DFT results

compound; case; functional; remark; number of contacts per unit area between film Zr and electrode Ir atoms [per nm²]; minimum Zr(film)–Ir(electrode) interatomic distance d_min [Å]; average contact length d_avg from zirconium in the film to iridium in the electrode [Å]; number of contacts per unit area between film Zr and electrode Al atoms [per nm²]; minimum Zr(film)–Al(electrode) interatomic distance d_min [Å]; average contact length d_avg from zirconium in the film to aluminum in the electrode [Å]
a shorted capacitor of polar (Pca21) ZrO2 (001) between IrAl(110) electrodes; 8 cation planes thick, CsCl-type IrAl strained to fit the film, abrupt single-domain model, polarization counted from cubic fluorite, at the interface that the polarization points away from; r²SCAN+rVV10; "not checked against measurements; the film reconstructed here"; 11.3; 2.89; 3.23; 12.5; 3.04; 3.27